Simulation summary

## substitutional germanium (Ge_In) with additional hydrogen near the a-HfO₂/a-In₃GaZn₂O₈ heterointerface, depth in a-In₃GaZn₂O₈ = 3.3 Å, relative to interface 1
DFT-r2SCAN results
remark: one site in one model; its depth differs with its charge; not checked against measurements
E_b (positive if bound) vs. interstitial H 6.3 Å into amorphous In₃GaZn₂O₈, E_F at the valence band maximum of amorphous In₃GaZn₂O₈: -0.20 eV
energy to release H to an interstitial site 6.3 Å into amorphous In₃GaZn₂O₈, Fermi level at mid-gap of amorphous In₃GaZn₂O₈: -0.20 eV
binding energy (positive if bound) relative to interstitial H 6.3 Å into the amorphous In₃GaZn₂O₈, Fermi level at the CBM of amorphous In₃GaZn₂O₈: -0.20 eV